Compound	System	Functional	Remark	Result
N on O's site in amorphous In-Ga-Zn oxide (In:Ga:Zn = 5:1:6)	at an O site originally bonded to Zn at 1.99 Å, In at 2.05 Å, Zn at 2.12 Å, In at 2.31 Å, Fermi level at the conduction band minimum, against ½N2 and ½O2	r2SCAN	a learned potential made the glass; not checked against measurements, and a related check on crystals missed; one site in one model; the holes would rather be in the valence band	defect formation energy, q = +1 5.43 eV
C2(ads) on (Co,Si)-terminated CoSi(100) (Si precoverage = 13.7 atoms/nm²)	A = 1.17 nm²	r2SCAN+rVV10//rev-vdW-DF2	the same calculation in rev-vdW-DF2 missed its lab check on clean surfaces; the surface itself rearranges; the layer rearranges into a higher form than its reference, and a lower one may exist; the slab's lower magnetic state isn't used	ΔE_form (ref. CH4(g) and H2(g)) 4.64 eV; change in adsorption energy relative to the clean surface (positive = weaker binding) 0.51 eV
O interstitial in amorphous In-Ga-Zn-O (In:Ga:Zn = 10:1:1)	at a site where it rests at charge 0 as a peroxide ion, with O bonded to In at 2.12 Å, Ga at 2.15 Å, and O bonded to In at 2.17 Å, In at 2.18 Å, Fermi level at the conduction band minimum, against ½O2	HSE06 (relaxed in HSE06)	a learned potential made the glass; not checked against measurements, and a related check on crystals missed; one site in one model	defect formation energy, q = 0 0.78 eV; defect formation energy, q = -2 -0.56 eV
CHCCCHCHC on the (211) surface of iridium	-	RPBE//rev-vdW-DF2	the same calculation in rev-vdW-DF2 missed its lab check	ΔE_form (ref. CH4(g) and H2(g)) 7.71 eV
interstitial oxygen in amorphous gallium zinc oxide (Ga:Zn = 1:5)	at a site where it rests at charge 0 as a peroxide ion, with O bonded to Ga at 1.93 Å, Zn at 2.03 Å, Zn at 2.18 Å, and O bonded to Zn at 2.07 Å, Ga at 2.25 Å, Fermi level at the conduction band minimum, against ½O2	HISS	a learned potential made the glass; not checked against measurements, and a related check on crystals missed; a single hole may be bound too weakly; one site in one model	defect formation energy, q = -1 -0.44 eV
HCOO adsorbed on Mo(110) already carrying 5.3 Br adatoms per square nanometre	A = 1.12 nm²	optB88-vdW//rev-vdW-DF2	the same calculation in rev-vdW-DF2 missed its lab check on clean surfaces; the layer rearranges into a higher form than its reference, and a lower one may exist	reaction energy to form it from the gases H2O, CH4 and H2 0.27 eV; change in adsorption energy relative to the clean surface (positive = weaker binding) 0.53 eV
SiBrCl adsorbed on Si-terminated ZrSi2(021) (axes c < a < b)	-	optB88-vdW//rev-vdW-DF2	the same calculation in rev-vdW-DF2 missed its lab check; some starts fell apart, so it may be short-lived	ΔEf [HCl(g)/SiH4(g)/HBr(g)/H2(g) reference] -2.57 eV
MoH2(cyclo[CCHCHCHCH])Cp adsorbed on Si-terminated Mo5Si3(110)	-	r2SCAN+rVV10//rev-vdW-DF2	the same calculation in rev-vdW-DF2 missed its lab check	formation energy referenced to solid Mo and gas-phase CH4 and H2 11.17 eV
Ni(tmeda) adsorbed on Al/Ni-terminated NiAl(110)	tmeda: tetramethylethylenediamine	RPBE//rev-vdW-DF2	the same calculation in rev-vdW-DF2 missed its lab check	E_f (vs. Ni(s), CH4(g), NH3(g), H2(g)) 7.35 eV
F on O's site in amorphous In-Zn oxide (In:Zn = 5:1)	at an O site originally bonded to In at 2.04 Å, In at 2.11 Å, In at 2.15 Å, Fermi level at the conduction band minimum, against ½F2 and ½O2	HISS	a learned potential made the glass; not checked against measurements; one site in one model; includes a lasting rearrangement of the glass	defect formation energy, q = -1 1.58 eV
CH3C(CH)O adsorbed on the N/Ti-terminated TiN(100) surface	-	optB88-vdW//rev-vdW-DF2	the same calculation in rev-vdW-DF2 missed its lab check	reaction energy to form it from the gases CH4, H2O and H2 2.29 eV
interstitial oxygen in amorphous indium gallium oxide (In:Ga = 3:1)	peroxide dumbbell when relaxed at charge 0, O–Ga 1.90 Å and O–In 2.24/2.45 Å at one end, O–In 2.18/2.28 Å at the other, εF at CBM, vs. ½O2	HISS	a learned potential made the glass; not checked against measurements, and a related check on crystals missed; a single hole may be bound too weakly; one site in one model	defect formation energy, q = -1 0.51 eV
RuO(chd) adsorbed on Ru(10-11)	chd: 1,3-cyclohexadiene	optB88-vdW//rev-vdW-DF2	the same calculation in rev-vdW-DF2 missed its lab check	E_f (vs. Ru(s), CH4(g), H2O(g), H2(g)) 4.36 eV
near-interfacial V_O center in the Al2O3 (amorphous)/β-Ga2O3(-201) stack	1.9 Å into the amorphous Al2O3 from interface 2, at a site bonded to 3 Al, Fermi level at the VBM of β-Ga2O3, against O2 molecules	r2SCAN	one site in one model; a lower structure may be missing; not checked against measurements	formation energy (q = +2) -0.51 eV
P2* on the Si-terminated RhSi(011) surface (MnP structure type, axes b < a < c)	-	RPBE//rev-vdW-DF2	the same calculation in rev-vdW-DF2 missed its lab check	ΔE_form (ref. PH3(g) and H2(g)) -0.88 eV
Mo(N(CH3)2)2(NH2) adsorbed on Mo/N-terminated β-Mo2N(001)	-	optB88-vdW//rev-vdW-DF2	the same calculation in rev-vdW-DF2 missed its lab check	E_f (vs. Mo(s), CH4(g), NH3(g), H2(g)) 0.92 eV
Ir(PF3)2 adsorbed on Si-terminated IrSi(011) (axes b < a < c)	-	rev-vdW-DF2	this method missed its lab check	E_f (vs. Ir(s), HF(g), PH3(g), H2(g)) -5.64 eV
interstitial O2 molecule in amorphous In-Ga-Zn oxide (In:Ga:Zn = 5:1:3)	at a site beside a void where it rests at charge -1 as a superoxide ion, with O bonded to In at 2.46 Å, and O bonded to Zn at 2.09 Å, Zn at 2.16 Å, Fermi level at the conduction band minimum, against O2 gas	DD-PBE0	a learned potential made the glass; not checked against measurements, and a related check on crystals missed; without dispersion; one site in one model	defect formation energy, q = -1 0.15 eV; defect formation energy, q = -2 -0.37 eV
F on O's site in amorphous In2O3	at an O site originally bonded to In at 2.15 Å, In at 2.17 Å, In at 2.20 Å, In at 2.33 Å, Fermi level at the conduction band minimum, against ½F2 and ½O2	HISS	a learned potential made the glass; not checked against measurements; one site in one model	defect formation energy, q = +1 -0.77 eV
OH on Al-terminated RuAl(100) with 20.5 O atoms per nm² preadsorbed	A = 1.07 nm²	rev-vdW-DF2	this method missed its lab check on clean surfaces; the surface itself rearranges; the layer rearranges into a higher form than its reference, and a lower one may exist; an adsorbed state may be short-lived; the layer has a lower arrangement that the search missed; may include a further rebuilding of the surface	ΔE_form (ref. H2O(g) and H2(g)) -2.55 eV; change in adsorption energy relative to the clean surface (positive = weaker binding) -1.19 eV
cyclo[BBB] adsorbed on Rh(111)	-	RPBE//rev-vdW-DF2	the same calculation in rev-vdW-DF2 missed its lab check; some starts fell apart, so it may be short-lived	ΔE_form (ref. BH3(g) and H2(g)) -2.15 eV
CH2OH adsorbed on the Al-terminated θ-CuAl2(001) surface	-	r2SCAN+rVV10//rev-vdW-DF2	the same calculation in rev-vdW-DF2 missed its lab check	reaction energy to form it from the gases CH4, H2O and H2 0.85 eV
RhI adsorbed on the Al/Rh-terminated RhAl(110) surface	-	optB88-vdW//rev-vdW-DF2	the same calculation in rev-vdW-DF2 missed its lab check	formation energy referenced to solid Rh and gas-phase HI and H2 -1.16 eV
an O vacancy near the interface of Al2O3 on GaN(0001)	3.1 Å into the amorphous Al2O3 from interface 1, the Ga face, (0001), of GaN against Al2O3, at a site bonded to 3 Al, Fermi level at the VBM of GaN, against O2 molecules	r2SCAN	one site in one model; not converged with the cell's size; a lower structure may be missing; not checked against measurements	formation energy (q = +2) 2.20 eV